Computed values

DFT (r2SCAN) gives Na2DyYS4 (space group P2/m, #10) a shortest Dy–S distance of 2.74 Å, a shortest Y–S distance of 2.75 Å and a shortest Na–S distance of 2.91 Å.
DFT (r2SCAN) gives Sr3Ag2Al7 (space group R-3m, #166) a plasma energy of 4.45 eV, a root mean square (RMS) electron velocity on the Fermi surface of 6.56 ×10⁵ m/s, a resistivity–mean free path product (ρλ) of 17.2 ×10⁻¹⁶ Ω m², a ħω_p,min of 3.56 eV, a max. plasma freq. of 4.84 eV and a ρ × λ (best axis) of 15.1 ×10⁻¹⁶ Ω m².
DFT (r2SCAN) gives Au6In2Sb (space group P-3m1, #164) a ΔHf of -0.09 eV atom⁻¹.
DFT (r2SCAN) predicts that Li2AuGe (space group F-43m) has an optical reflectivity R at 450 nm of 20 %, an optical reflectivity R at 550 nm of 52 %, an optical reflectivity R at 633 nm of 79 % and an optical reflectivity R at 650 nm of 81 %.
DFT (r2SCAN) gives Y4AuGa3 (space group Pmm2) a g(EF) of 0.58 per eV per atom.
DFT (r2SCAN) predicts that NdAl3(BO3)4 (space group C2/c, #15) has a mh* (∥ b) of 2.5 m_e, a hole eff. mass (2° from [101]) of 6.2 m_e and a hole effective mass at 21° from the a axis of 34 m_e.
r2SCAN+rVV10 gives TaNi2Te2Se (space group P21/m, #11) a g(EF) of 0.35 per eV per atom.
DFT (r2SCAN) predicts that Ni5Si2 (space group C2/c, #15) has a plasma energy of 3.78 eV, a root mean square (RMS) electron velocity on the Fermi surface of 3.52 ×10⁵ m/s, a resistivity–mean free path product (ρλ) of 13.2 ×10⁻¹⁶ Ω m², a ħω_p,min of 3.26 eV, a max. plasma freq. of 4.16 eV and a ρ × λ (best axis) of 10.4 ×10⁻¹⁶ Ω m².
r2SCAN+U gives manganite (MnO(OH)) an elastic constant C11 of 204 GPa, an elastic constant C12 of 50.8 GPa, an elastic constant C13 of 90.2 GPa, an elastic constant C22 of 164 GPa, an elastic constant C23 of 56.4 GPa and an elastic constant C33 of 262 GPa.
DFT (r2SCAN) gives Ca2MgPd4Sn3 (space group P-4m2, #115) a N(EF) with SOC of 0.50 per eV per atom.
DFT (r2SCAN) predicts that ScIrGe (space group Pnma) has a shortest Ir–Ge distance of 2.49 Å and a shortest Sc–Ge distance of 2.83 Å.
DFT (r2SCAN) gives DyMn6Ge6 (space group P6/mmm, #191) a mean ε2 over 800–2500 nm (interband only, no Drude term) of 34.
DFT (r2SCAN) gives BaFeAl3 (space group Pm-3m) a compression modulus of 57 GPa.
DFT (r2SCAN) gives Y2PdSe (space group Cmcm) a modulus of elasticity in shear of 34.9 GPa, a Young's modulus E of 92.0 GPa, a Poisson coefficient of 0.32, a ρ_calc of 6.45 g/cm^3, a K of 84.4 GPa and a Ranganathan–Ostoja-Starzewski anisotropy index of 0.95.
hybrid DFT (HSE06) predicts that BaCrRuP2 (space group I-4m2, #119) has a calculated energy band gap of 0.00 eV.
DFT (r2SCAN) gives Rb3Ag2MgF9 (space group P-3m1, #164) an atomic volume of 15.4 Å^3/atom.
r2SCAN+U shifted to the HSE06 gap gives Ba2V2F11 (space group P32) a calculated excess of the optical onset over the energy gap of 0.00 eV, a photon energy hν at the 10 per micron onset of direct absorption of 1.92 eV, an optical absorption coefficient for vertical transitions at a wavelength of 589 nm of 16 per μm and an ideal solar cell efficiency for a 0.5 μm thick absorber with direct absorption only of 11.6 %.
r2SCAN+U gives PbMnIrO6 (space group P-31c, #163) an effective hole mass parallel to the ab plane of 0.62 m_e and a hole effective mass along [001] of 0.51 m_e.
r2SCAN+U+rVV10 predicts that CsNiFe2Cl8 (space group C2/m) has an avg. Bader charge (Cs) of 0.89 e, an avg. Bader charge (Ni) of 1.19 e, an avg. Bader charge (Fe) of 1.49 e and an avg. Bader charge (Cl) of -0.63 e.
hybrid DFT (HSE06) gives Rb2CrF8 (space group C2/m, #12) a maximum absolute local magnetic moment on Cr (atomic-sphere integration) of 0.84 μB and a maximum absolute local magnetic moment on F (atomic-sphere integration) of 0.48 μB.
DFT (r2SCAN) gives Sr2Ir4Sn3Bi (space group P-4m2, #115) a principal component of the electric field gradient at the strontium site of 1.97 ×10²¹ V/m², a quadrupole asymmetry parameter for strontium of 0.51, an abs(CQ) for Sr of 14.5 MHz, a highest-frequency Sr NQR line of 2.37 MHz, a principal component of the electric field gradient at the bismuth site of -26.3 ×10²¹ V/m² and a quadrupole asymmetry parameter for bismuth of 0.00.
DFT (r2SCAN) predicts that Tl2ScF5 (space group C2/c, #15) has an average QTAIM atomic volume of Tl of 28.9 Å³, an average QTAIM atomic volume of Sc of 8.2 Å³ and an average QTAIM atomic volume of F of 15.4 Å³.
r2SCAN+rVV10 shifted to the HSE06 gap predicts that C6H4N2O7 (space group P21) has a photon energy hν at the 1 per micron onset of direct absorption of 3.10 eV, a calculated excess of the optical onset over the energy gap of 0.01 eV, a photon energy hν at the 10 per micron onset of direct absorption of 3.11 eV, an optical absorption coefficient for vertical transitions at a wavelength of 589 nm of 0.00 per μm and an ideal solar cell efficiency for a 0.5 μm thick absorber with direct absorption only of 3.5 %.
DFT (r2SCAN) gives Ca4Au3Al (space group Pmm2, #25) a partial DOS of Ca 3d states at EF per eV and Ca atom of 0.51, a partial DOS of Au 5d states at EF per eV and Au atom of 0.051 and a partial DOS of Al 3p states at EF per eV and Al atom of 1.05.
DFT (r2SCAN) gives Ta2MoSi2 (space group P4/mbm, #127) an atomic volume of 15.2 Å^3/atom.
DFT (r2SCAN) gives KMnUS3 (space group Cmcm, #63) a magnitude of ms(Mn) with SOC of 3.84 μB, a magnitude of ms(U) with SOC of 2.12 μB and a total spin magnetic moment with spin-orbit coupling of 2.10 μB per formula unit.
DFT (r2SCAN) predicts that Y2ScGaO (space group P4/mmm, #123) has an abs(CQ) for O of 0.495 MHz and a highest-frequency O NQR line of 0.149 MHz.
DFT (r2SCAN) gives BaAgAu (space group P-6m2, #187) a principal component of the electric field gradient at the barium site of -0.62 ×10²¹ V/m², a quadrupole asymmetry parameter for barium of 0.00, an abs(CQ) for Ba of 3.54 MHz, a highest-frequency Ba NQR line of 1.77 MHz, a principal component of the electric field gradient at the silver site of 10.3 ×10²¹ V/m² and a quadrupole asymmetry parameter for silver of 0.00.
DFT (r2SCAN) predicts that CaAg4P2 (space group Cmmm, #65) has a ΔHf of -0.35 eV atom⁻¹.
r2SCAN+rVV10 gives Zn2TcBr8 (space group C2/m, #12) an electron DOS mass mde of 11 m_e, an electron effective density of states (Nc) at 300 K of 9.4e+20 per cm³, an energy difference from the first conduction band to the next with the same spin of 0.04 eV, a hole mass of 2.4 m_e, a m*_DOS,h of 4.0 m_e and a 300 K effective density of valence-band states NV of 2e+20 per cm³.
r2SCAN+rVV10 gives HSCl7 (space group P-1, #2) an energy above hull (E_hull) of 16 meV/atom, a cohesive energy (E_coh) of 1.99 eV atom⁻¹ and a ρ_calc of 1.97 g/cm^3.
r2SCAN+rVV10 gives C18H26N2O20Yb2 (space group P-1) a Pugh ratio (K/G) of 2.13, a speed of longitudinal sound waves of 3.48 km s⁻¹, a speed of sound (transverse waves) of 1.87 km s⁻¹, a mean sound velocity vm of 2.09 km s⁻¹, a TD of 292 K and a glass limit of κ_lat of 0.89 W/(m K).